Computed values

orthorhombic CuSrTe3Y (space group Cmcm) by r2SCAN+rVV10 → convex hull distance ΔE_hull 0.0 meV per atom, E_coh 4.41 eV/atom, crystal density 5.87 g/cm^3, ΔH_f (incl. SOC) -1.409 eV/atom